First-principles data

sphalerite (zinc monosulfide)
functional: optB86b-vdW
elastic constant C33: 100 GPa
elastic constant C44: 46.4 GPa
elastic constant C66: 46.4 GPa
observed: C44 = 45.58 GPa (zincblende)